Calculations on the reaction [C2H3O2]* + Mo(CO)6 → [C2H3O2]Mo(CO)5* + CO at a full inhibitor layer of acetic acid (bound by AcOH → C2H3O2* + ½ H2; 7.4 per nm²) on clean W(110) (surface cell area 1.48 nm²) with r²SCAN+rVV10 yield a reacting Mo–O bond distance at the saddle point of 3.16 Å and a reacting Mo–C bond distance at the saddle point of 2.99 Å.